Crystal & Space group & Case & observed & Theory & Remark & Result \\
\hline
Ni$_4$Co$_4$Mn & I4/mmm & - & - & PBEsol & without LO-TO splitting & highest-frequency Γ mode without LO–TO splitting 272 1/cm \\
NaBH3 & P-1 & neutral B interstitial, 60-atom cell, from the pure elements & - & r²SCAN+D3(BJ)-ATM & doubtful: it includes the strain energy of another functional's geometry & ΔE$_f$ 2.9 eV \\
VMoSe$_4$ & Pm & - & - & r²SCAN+D3(BJ) & - & mean atomic volume 20 Å³ per atom \\
chalcopyrite CuBS$_2$ & - & Se$_\text{B}$ defect, substituted fraction x = 1/10 & - & r²SCAN+D3(BJ) & - & total spin moment per cell 1 μB; maximum spin magnetic moment on a single atom 0.188 μB \\
MoTa$_2$S$_5$Se & - & neutral V$_\text{Se}$ defect in a sheet, 36-atom simulation cell, with respect to the elemental phases & - & rev-vdW-DF2 & doubtful: it includes the strain energy of another functional's geometry & ΔE$_f$ 2.1 eV \\
Ga$_3$InAs$_2$Sb$_2$ & P$\bar{4}$m2 & - & - & HSE06 & - & mean atomic volume 27 Å³ per atom \\
In$_5$MnLa & P4/mmm & neutral V$_\text{In}$ defect (11-fold site), 28 atoms per supercell & - & HSE06 & - & DOS within ~0.4 eV of E$_F$ 0.405 states/eV per atom; spin polarization P close to the Fermi level -4.87 %; total spin moment per cell 15.53 μB; maximum spin magnetic moment on a single atom 4.331 μB \\
ReMoS$_2$Te$_2$ & P3m1 & - & - & r2SCAN & - & DOS within ~0.4 eV of E$_F$ 0.468 states/eV per atom \\
Au6CuAgSn6 & R3 & - & - & r2SCAN & - & density 10.73 g/cm³; average nearest-neighbour interatomic distance 2.728 Å; unit-cell edge length a 7.998 Å; c-axis length 17.31 Å; average distance from Ag to its 12 nearest neighbors 3.088 Å; average distance from Cu to its 12 nearest neighbors 3.042 Å \\
Cu$_2$STe & P4mm & 2D sheet, 4-layer slab & - & r²SCAN+D3(BJ) & - & DOS within ~0.2 eV of E$_F$ 0.646 states/eV per atom \\
Mo$_3$V$_2$NbSi$_2$ & C2 & - & - & PET-MAD-S 1.6 (machine-learned potential) & - & mean atomic volume 14 Å³ per atom \\
LiBC2O4F2 & Cmcm & Cl substituting for O (site 1 of 2), 1 in 16 & - & r2SCAN & - & total spin moment per cell 1 μB; maximum spin magnetic moment on a single atom 0.202 μB \\
PdAg$_2$F$_4$ & - & slab model of the (010) surface, film thickness ~9 Å, plane indexed on the ordered lattice, Cl replacing the outermost F atoms & - & HSE06 & - & ionization potential 7.0 eV \\
Al$_3$Ru$_6$TaTi$_2$ & P$\bar{3}$m1 & neutral V$_\text{Al}$ defect (site 2 of 2), 36 atoms per supercell & - & PBEsol & - & DOS within ~0.4 eV of E$_F$ 0.754 states/eV per atom \\
Ta$_2$SrO$_6$ & P4/mmm & Nb$_\text{Ta}$ defect, substituted fraction x = 1/8 & undoped Ta2SrO6 (orthorhombic, Pnma): band gap = 4.4 eV & HISS & - & calculated largest energy gap near the Fermi level 4.286 eV; calculated gap between the highest occupied and lowest unoccupied levels 4.286 eV \\
Cs2Na2Tl2BiSb & Pm & - & - & r2SCAN & doubtful: the result may have an error that comes from the set-up or the analysis & electron effective mass m* 0.31 m_0 \\